First-principles data

clean (111) surface of copper, Hf atom (bonded to 4 Cl, and to 4 Cu of the surface) of intact adsorbed HfCl4, adsorption density 1.14 nm⁻² by r²SCAN ΔSCF on r²SCAN+rVV10 geometries (remark: not checked against measurements; less sure for a transition metal in a compound) => ΔE_B(Hf 4f7/2) relative to Hf bound to 4 Cl in HfCl4(g), with the adsorbate-free work function φ added to the Fermi-referenced E_B -3.43 eV, Hf 4f7/2 binding-energy shift excluding final-state relaxation, with the pre-adsorption surface work function added (reference: Hf bonded to 4 Cl in gas-phase HfCl4) -0.39 eV, screening contribution ΔE_scr to the Hf 4f7/2 XPS shift from Hf with 4 Cl nearest neighbours in HfCl4 vapour, after adding the surface's pre-adsorption work function -3.04 eV
orthorhombic Ti6Ge5 (No. 72), r²SCAN meta-GGA geometry, axes labelled b, a, c from longest to shortest by LAK + Boltzmann transport with a constant relaxation time (remark: the same calculation in r2SCAN missed its lab check on Hall coefficients for a constant mean free path; the mean Hall coefficient's sign depends on the scattering that is assumed; so anisotropic that a polycrystal's value can lie far from the mean) => ordinary Hall coefficient R_0 at 295 K in a weak field parallel to a (negative for electron-like carriers) 7.54 ×10⁻¹⁰ m³/C, ordinary low-field Hall coefficient R_H for B ∥ b at 295 K (negative for electrons) -0.009 ×10⁻¹⁰ m³/C, low-field ordinary Hall coeff. (295 K, B ∥ c, n-type negative) 1.57 ×10⁻¹⁰ m³/C, directional mean of the ordinary Hall coefficient for ω_cτ ≪ 1 at 295 K (R_H < 0 for electrons) 3.03 ×10⁻¹⁰ m³/C